Task: estimate the DFT (LDA) result for HfIrRhIn (space group #119).
Answer: ΔE_f -0.77 eV per atom

Q: What does r2SCAN+SOC give for HfAg (space group Pmma) (remark: doubtful: it includes the strain energy of another functional's geometry)?
A: The ΔE_f is 0.11 eV per atom.

Task: estimate the DFT-r2SCAN result for Hf4InGeN2 (space group #187).
Answer: ΔE_f -1.16 eV per atom

Q: What does DFT (LDA) give for ordered Cd0.75Mg0.25S0.25Se0.75 (space group #6)?
A: The ΔE_f is -0.76 eV per atom.

Task: estimate the PET-OMat-S (machine-learned potential) result for Zr5In3 (space group Cmmm).
Answer: ΔE_f -0.25 eV per atom

Task: estimate the DFT (LDA) result for chalcopyrite AuInS2 (remark: doubtful: it includes the strain energy of another functional's geometry).
Answer: ΔE_f -0.34 eV per atom

Q: What does PET-OMAD-S (machine-learned potential) give for Ti2AuAgAl2 (space group #187)?
A: The ΔE_f is -0.36 eV per atom.

Q: What does r2SCAN+D3(BJ) give for Mg3PbSe4 (space group #121)?
A: The ΔE_f is -1.16 eV per atom.

Task: estimate the PET-MAD-S 1.6 (machine-learned potential) result for Al2SiS (space group I-42d).
Answer: ΔE_f -0.44 eV per atom

Q: What does DFT-HSE06 give for Li2Ba2SbBi (space group #187)?
A: The ΔE_f is -1.05 eV per atom.

Q: What does DFT-HSE06 give for Cu5S2SeTe2 (space group R3m)?
A: The ΔE_f is -0.05 eV per atom.

Task: estimate the AM05 result for ordered LiCdBr0.5Cl2.5 (space group #1).
Answer: ΔE_f -1.49 eV per atom

Task: estimate the DFT-r2SCAN result for LaAu2AgGa2 (space group P-3m1).
Answer: ΔE_f -0.57 eV per atom

Task: estimate the SOGGA result for AgGaI4 (space group #82).
Answer: ΔE_f -0.59 eV per atom

Q: What does PET-OMAD-S (machine-learned potential) give for ordered In0.5Ga0.5Se0.5S0.5 (space group #6)?
A: The ΔE_f is -0.44 eV per atom.

Q: What does MACE-MPA-0 (machine-learned potential) give for ordered AgIn0.5Al0.5TeSe (space group #1)?
A: The ΔE_f is -0.45 eV per atom.

Task: estimate the DFT-r2SCAN result for Ga2Al3P3Bi2 (space group #44).
Answer: ΔE_f -0.29 eV per atom

Q: What does MACE-MPA-0 (machine-learned potential) give for rhombohedral Ni3Se2?
A: The ΔE_f is -0.25 eV per atom.
In the lab, it shows a formation enthalpy of -179.5 kJ/mol (298.15 K, direct reaction calorimetry).

Q: What does MACE-MPA-0 (machine-learned potential) give for SrAg2GaS4 (space group #121)?
A: The ΔE_f is -0.79 eV per atom.

Q: What does MS1 give for InGa2BP4 (space group #8)?
A: The ΔE_f is -0.19 eV per atom.

Task: estimate the DFT-PBEsol result for Ga4SnSb2Se (space group #121).
Answer: ΔE_f -0.16 eV per atom

Q: What does AM05 give for BaLi2HfSe3S (space group #8) (remark: doubtful: it includes the strain energy of another functional's geometry)?
A: The ΔE_f is -1.45 eV per atom.

Q: What does DFT-PBEsol give for Rb2Ag2ThO4 (space group C2/m)?
A: The ΔE_f is -1.73 eV per atom.

Q: What does DFT-r2SCAN give for MgHf2C (space group #166)?
A: The ΔE_f is -0.58 eV per atom.

Task: estimate the PET-OMat-S (machine-learned potential) result for ordered HgSn0.5Ge0.5P2 (space group #82).
Answer: ΔE_f 0.04 eV per atom

Q: What does DFT-HSE06 give for TaRhPtPd (space group #119)?
A: The ΔE_f is -0.76 eV per atom.

Q: What does r2SCAN+D3(BJ)-ATM+SOC give for YZnSi (space group I41md)?
A: The ΔE_f is -0.74 eV per atom.

Q: What does r2SCAN+rVV10 give for TiPtS3Te (space group #156)?
A: The ΔE_f is -0.87 eV per atom.

Task: estimate the MACE-MPA-0 (machine-learned potential) result for YCuOSe (space group #129).
Answer: ΔE_f -2.00 eV per atom

Task: estimate the DFT (LDA) result for ordered W0.5Mo0.5S1.75Se0.25 (space group #156) (remark: doubtful: it includes the strain energy of another functional's geometry).
Answer: ΔE_f -1.02 eV per atom

Q: What does AM05 give for MnOs2Al3 (space group #65) (remark: doubtful: it includes the strain energy of another functional's geometry)?
A: The ΔE_f is -0.33 eV per atom.

Task: estimate the optB86b-vdW result for LaCu2In3 (space group #191).
Answer: ΔE_f -0.25 eV per atom